Compound	Space group	Case	Functional	Remark	Surface formation energy [J/m^2]
BaTeS3	Pnma	(001) surface, 22.0 Å film	r2SCAN+SOC	doubtful: it includes the strain energy of another functional's geometry	0.30
tetragonal RuMnCaSi2(100) surface	I-4m2	4.0 Å film	r²SCAN	-	1.62
tetragonal Rh4YGe2(001) surface	P4_2/mnm	5.8 Å film	HSE06	doubtful: it includes the strain energy of another functional's geometry	2.10
Ga6Sn	P4/nbm	(101) surface, 9.4 Å film	HSE06	doubtful: it includes the strain energy of another functional's geometry	0.50
orthorhombic Al2BP3(100) surface	Imm2	7.2 Å film	HSE06	-	0.93
trigonal NbZrCGe(11-20) surface	P-3m1	8.1 Å film	r2SCAN+rVV10	doubtful: it includes the strain energy of another functional's geometry	2.44
TiRu6Si5	Cmmm	(010) surface, 18.7 Å film	r²SCAN	-	1.63
monoclinic Ca4SrS5(100) surface	C2/m	5.8 Å film	LDA	doubtful: it includes the strain energy of another functional's geometry	1.37
tetragonal ZnBr2 (zinc bromide)	I-42d	(110) surface plane, 6.1 Å film	PBEsol	-	0.23
orthorhombic Nb2Ta(010) surface	Cmmm	20.8 Å film	PBEsol	-	2.50
monoclinic NiVGe(001) surface	P2_1/m	6.7 Å film	TM	doubtful: it includes the strain energy of another functional's geometry	1.80
orthorhombic ZnSc3N(110) surface	Cmcm	12.5 Å film	r²SCAN	-	1.47
Na3NbSe4	I-43m	(001) surface, 18.4 Å film	r²SCAN	-	0.22
orthorhombic Zn3AgRh2(010) surface	Cmmm	12.7 Å film	vdW-DF3-opt1	doubtful: it includes the strain energy of another functional's geometry	1.86
tetragonal HgCs2F4(001) surface	I4/mmm	21.4 Å film	r2SCAN-L	doubtful: it includes the strain energy of another functional's geometry	0.16
rhombohedral ScKSe2(11-20) surface	R-3m	5.9 Å film	r2SCAN+rVV10	-	0.75
Ti2TaRh3	P4/mmm	(110) surface, 4.1 Å film	PBEsol	-	2.33
hexagonal ZnCdMgS3(10-10) surface	P6_3mc	10.3 Å film	LDA	doubtful: it includes the strain energy of another functional's geometry	0.93
monoclinic VTi3C2N2(010) surface	C2/m	6.0 Å film	PET-OMat-S (machine-learned potential)	-	2.70
tetragonal Ni4Fe3Mn3(110) surface	P4/mmm	3.5 Å film	PBEsol	-	2.71
orthorhombic MoPAs(010) surface	Cmc2_1	17.2 Å film	LDA	doubtful: it includes the strain energy of another functional's geometry	1.38
trigonal GePbC(11-20) surface	P-3m1	7.7 Å film	PBEsol	-	0.89
orthorhombic Zn6Ca5Sr(100) surface	Cmmm	7.8 Å film	r2SCAN+SOC	doubtful: it includes the strain energy of another functional's geometry	0.74
tetragonal VNbO5(100) surface	P4/nmm	13.5 Å film	PBEsol	-	0.65